SiMe3(NMe2) adsorbed on bare amorphous Al2O3, coverage 0.90 per nm², reacted: split into SiC4H12N (on Al and O) and CH3 (on Al), 1 Si-C bond opened
functional: HSE06-D3//r²SCAN+rVV10
remark: not checked against measurements; one small patch, and a learned potential made the glass; other products may be lower
reactive adsorption energy relative to the gas-phase molecule (negative = exothermic): -2.64 eV

AlN(0001) with 3/4 ML of F (1 ML = one per top-layer Al atom), surface Al atom (bonded to 3 N and F; 1.8 Å below the adsorbate-free surface's top heavy atom; one of 2 alike) beside intact adsorbed NH3, coverage = 1.00/nm2
functional: r²SCAN+rVV10
remark: the slab has an unscreened polarization field; a bond of the surface opens
distance from Al to its nearest bonded N neighbour: 1.86 Å
longest Al-N bond distance: 1.91 Å
Al–F bond length: 1.92 Å

amorphous In-Ga-Zn oxide (In:Ga:Zn = 3:1:1), O atom (bonded to 4 In; 3.55 Å from the defect) at interstitial H (charge +1; as a hydroxyl; nearest metals Zn at 2.4 Å, In at 2.6 Å, In at 2.7 Å, In at 2.8 Å and In at 3.4 Å)
functional: r²SCAN
remark: not checked against measurements; a learned potential made the glass; without the cell's charged background, about 0.2 eV higher per unit of positive charge; with the core hole its sign may differ
initial-state oxygen 1s core-electron binding energy minus its mean value in the film without defects: 0.21 eV
initial-state O 1s core-level binding energy shift relative to the same atom in the defect-free structure: 0.13 eV

Nb_2 cluster on α-cristobalite SiO2(101) with 4.9 single silanols per nm², non-reacted adsorption configuration
functional: rev-vdW-DF2
remark: the same calculation in r2SCAN+rVV10 missed its lab check; rests on an intact structure that is metastable against reacting with the surface
energy of the non-flat (heaped or upright) geometry referenced to the flat-lying geometry: 0.18 eV

silicon-rich amorphous SiN:H containing 13 at.% hydrogen (modeled as Si52N56H16), one NH3 molecule, lowest-energy solute site in one amorphous cell, centred 2.3 Å from the nearest atom of the solute-free host, minimum solute–host separation r(H–H) = 1.85 Å
functional: PBE0-D3(BJ) on r²SCAN+rVV10 geometries
remark: not checked against measurements; the glass is a bond-switching model; for the intact gas, which may also react with the glass
solution energy E_sol (gas-phase reference, negative = bound): -0.72 eV

VN (space group Fm-3m, no. 225), tensile axis ∥ [110], all other σij = 0
functional: r²SCAN
remark: in r2SCAN the structure is unstable, or nearly so, even before it's strained
transverse strain ε_[001] under an applied tensile strain of 15%: -3.1 %
transverse strain ε_[001] under an applied tensile strain of 17.5%: -3.6 %
transverse strain ε_[001] under an applied tensile strain of 20%: -4.1 %
transverse strain ε_[001] under an applied tensile strain of 22.5%: -4.6 %
transverse strain ε_[001] under an applied tensile strain of 25%: -5.1 %
transverse strain ε_[001] under an applied tensile strain of 27.5%: -5.6 %

amorphous InGaZnO4 with a low mass density of 5.53 g cm⁻³, H atom (neighbours Ga at 1.54 Å (which has 3 O); nearest O at 2.62 and 2.73 Å) at interstitial H (charge -1; as H on metal; nearest metals Ga at 1.5 Å, Ga at 2.7 Å, Ga at 2.8 Å, Ga at 3.2 Å and Zn at 3.3 Å)
functional: LAK on r²SCAN geometries
remark: such values missed their lab check, which had only other elements; a learned potential made the glass; usually not the lowest form at this charge; includes a lasting rearrangement of the glass
quadrupolar coupling C_Q(²H): 0.087 MHz
EFG tensor asymmetry: 0.06

palladium interstitial in amorphous Ru80P20, atom relaxed after insertion at the largest voids, unweighted mean over sites
functional: r²SCAN
remark: not checked against measurements; a learned potential made the glass; some hops don't start from their lowest state
solution energy at the transition state of the lowest-barrier hop (bulk Pd reference): 2.09 eV

amorphous mixed oxide of indium, gallium and zinc in the atomic proportions 5:1:6, O atom (bonded to 2 In and 1 Zn; 3.76 Å from the defect) at interstitial H (charge +1; as a hydroxyl; nearest metals Zn at 2.5 Å, Zn at 2.5 Å, Zn at 2.5 Å, Zn at 2.6 Å and Zn at 2.8 Å)
functional: r²SCAN
remark: not checked against measurements; a learned potential made the glass; includes a lasting rearrangement of the glass; without the cell's charged background, about 0.2 eV higher per unit of positive charge; with the core hole its sign may differ
initial-state oxygen 1s core-electron binding energy minus its mean value in the film without defects: -0.52 eV
initial-state O 1s core-level binding energy shift relative to the same atom in the defect-free structure: 0.08 eV

unsupported 2-cation-layer (010) slab cleaved from ferroelectric o-ZrO2 (Pca21), c as the polar axis, unpassivated
functional: LDA on r²SCAN+rVV10 geometries
remark: not checked against measurements; it may have no barrier to the lower form; only metastable
surface formation energy (mean of both faces): 1.77 J m-2
energy above the bulk monoclinic (P21/c) polymorph: 1519.1 meV per cation

bare Ir(100) following chlorine adsorption, 10.2 × 10¹⁴ cm⁻² Cl added, surface area of 1.18 nm² per cell
functional: r²SCAN+rVV10
mean Bader charge of added Cl bonded to 2 Ir: -0.32 e
average Cl–Ir distance for added Cl with 2 bonded Ir neighbours: 2.378 Å

(-111) HfF4, reaction Hf* + 4 F* + 2 HNMe2(g) → Hf vacancy + HfF2(NMe2)2(g) + 2 HF(g) at a top Hf atom (originally bonded to 6 F), surface area of 1.78 nm² per cell
functional: HSE06-D3(BJ)//r²SCAN+rVV10
remark: r2SCAN+rVV10 missed its lab check on which materials etch
total reaction energy per atom removed: 4.93 eV

HCHO* → HCO* + H* step on the (0001) facet of Ru precovered with 1.3 COD per nm², 1.59 nm² cell, cod: 1,5-cyclooctadiene
functional: r²SCAN+rVV10//rev-vdW-DF2
remark: the same calculation in rev-vdW-DF2 missed its lab check on clean surfaces' barriers; any barrier to entering the layer is left out
transition-state energy referenced to the vapour-phase reactant: -1.39 eV

aqueous HF2⁻-induced Ge–Ge bond cleavage in Ge(OGeH3)3–GeH3, a cluster model for germanium beneath its native oxide, 3 additional explicit water molecules, 1 M etchant, associative mechanism
functional: ωB97M-V/SMD//B3LYP-D4
remark: this method missed its lab check
Gibbs free energy of the reactant complex relative to the separated reactants at 25 °C: 17.2 kJ mol⁻¹
Gibbs free energy change at 25 °C from the separated reactants to transition state 1 (Ge-F bond-forming step): 52.3 kJ mol⁻¹
relative Gibbs energy of intermediate 1 (adduct, 25 °C, separated reactants = 0): 30.2 kJ mol⁻¹
second-intermediate free energy referenced to the free reactants (bond broken, entering group bonded to the centre, 25 °C): 126.4 kJ mol⁻¹
Gibbs free energy of TS3 (H transfer) relative to the separated reactants at 25 °C: 127.7 kJ mol⁻¹
relative Gibbs energy of the post-reaction complex (25 °C, separated reactants as zero): -11.5 kJ mol⁻¹

Si0.5Ge0.5(100)(2×1) with two H per dimer (one on each atom), etch step H2O2(g) → H2O (near the surface, with no covalent bond to it) + O (on a further Ge and its neighbour Ge), with the surface's Ge-Ge and Ge-Ge parted (the first reaction of H2O2 near the Ge-Ge back bond of (*Ge)(*Si)(*SiH)GeH), near the site: one Ge that starts bonded to Si at 2.38, Ge at 2.44, Ge at 2.44 and Ge at 2.46 Å, 1.22 nm² cell
functional: r²SCAN+rVV10
remark: its k-points omit Γ, so the gap may be too wide; one random arrangement of the alloy
HOMO level of the slab before the etch step (E_vac = 0): -5.06 eV
vacuum-referenced lowest unoccupied eigenvalue of the slab prior to the step: -3.38 eV

zinc and silicon co-doped Al0.67Sc0.33N, rocksalt phase, at 8.33% and 8.33% of the cation sites, respectively, relaxed lattice parameters and positions (zero stress), one Al24Sc16Si4Zn4N48 SQS, no configurational averaging
functional: r²SCAN+rVV10
average effective coordination number of Al: 5.7
mean interatomic distance from Al to its bonded neighbors: 2.057 Å
average effective coordination number of Sc: 5.8
mean interatomic distance from Sc to its bonded neighbors: 2.167 Å
average effective coordination number of Zn: 5.6
mean interatomic distance from Zn to its bonded neighbors: 2.168 Å

Zn2SnO4 (space group P4122, no. 91), Ti on the Zn site, Wyckoff 4a site, 6-fold coordinated by O, mean neighbour distance 2.13 Å
functional: r²SCAN with HSE06 band edges + a polaron self-interaction correction
remark: less sure for a partly filled d or f shell; the host's gap may be too narrow; this method missed its lab check
transition level ε(+2/+1) measured from the VBM: 2.39 eV
transition level ε(+2/+1) measured down from the CBM: 0.88 eV

orthorhombic Ta3N5, Gd on the Ta site, 4c Wyckoff site, 6 N neighbors, mean distance 2.08 Å
functional: r²SCAN with HSE06 band edges
remark: 4f levels left out
transition level ε(+2/+1) measured from the VBM: 0.84 eV
transition level ε(+2/+1) measured down from the CBM: 1.43 eV

AuAl2 (space group Fm-3m, no. 225), Sc diffusing by the vacancy mechanism, substituting for Al, as a complex with a vacant Al site
functional: r²SCAN
remark: not checked against measurements
vacancy–solute binding energy, positive for attraction: 0.14 eV

zinc blende GaP, complex formed by Cd on the Ga site and a P vacancy, charge +1, spin 1/2, about Cs symmetry, nucleus: P with 4 Ga at 2.36 Å, 5.79 Å from the atom with the most spin, mean of 2 alike
functional: DD-PBE0 on HSE06 geometries
remark: this charge is never the stable one
spin density integrated over the atom's Voronoi cell: 0.004 electrons

β-Ga2O3 (space group C2/m, no. 12), complex formed by Fe on the Ga site and Zn on the Ga site, charge 0, spin 2, on the Ga site with 4 O at a mean 1.84 Å and the Ga site with 6 O at a mean 2.00 Å, about C1 symmetry, nucleus: O with 2 Ga at 1.85 to 1.94 Å and 1 Fe at 1.96 Å, 1.96 Å from the atom with the most spin
functional: HSE06
¹⁷O HFC principal value Aii (lowest in magnitude): -12.3 MHz
¹⁷O A-tensor eigenvalue of intermediate magnitude: -17.2 MHz
¹⁷O principal hyperfine coupling constant (largest in magnitude): -24.2 MHz
core correction A1c to the ¹⁷O Fermi-contact hyperfine coupling: 4.90 MHz

non-crystalline As2Se3, reaction As-Se + H2 → As-H + H-Se of one molecule with one As-Se bond, one bond chosen as representative, 2.45 Å long, coordination 3 Se at the attacked As and 2 As at the leaving Se, angle at that Se 85°
functional: transition-state theory on r²SCAN+rVV10
remark: not checked against measurements; a learned potential made the glass; may be several orders of magnitude too high; no tunnelling or back reaction
log10 of the reaction rate constant k in s⁻¹ at 25 °C, starting from the molecular precursor state beside the bond: -3.8
common logarithm of the rate per bond in s⁻¹ at sorption equilibrium with 1 bar of gas at 25 °C: -19.6

decomposition of surface-bound CO to atomic C and O on the aluminum-terminated (100) facet of NiAl
functional: r²SCAN+rVV10//rev-vdW-DF2
remark: not checked against measurements
reaction energy for separately adsorbed reactants and products: -1.80 eV

amorphous gallium zinc oxide with an atomic Ga:Zn ratio of 1:5, O atom (of a hydroxyl; neighbours Zn at 1.98 Å (which has 4 O), Zn at 1.98 Å (4 O), Zn at 2.15 Å (5 O); H at 0.972 Å; 0.97 Å from the defect) at interstitial H (charge -1; as a hydroxyl; nearest metals Zn at 2.4 Å, Zn at 2.5 Å, Zn at 2.5 Å, Zn at 2.8 Å and Zn at 3.1 Å)
functional: r²SCAN
remark: not checked against measurements; a learned potential made the glass; it may ionize in a larger cell; metals trap two of the electrons, and in HSE06 such forms are almost never as stable as charge +1; without the cell's charged background, about 0.2 eV higher per unit of positive charge; with the core hole its sign may differ
initial-state oxygen 1s core-electron binding energy minus its mean value in the film without defects: 0.76 eV
initial-state O 1s core-level binding energy shift relative to the same atom in the defect-free structure: 0.69 eV